crystal & symmetry & system & method & result \\
\hline
ordered SnSe0.25Te0.75 & P2/c & substitutional N on the Se site, 1 in 4 & MACE-MPA-0 (machine-learned potential) & substitution energy 2.43 eV \\
BaReF6 & R-3m & - & r²SCAN & net magnetic moment 0.38 μB/atom \\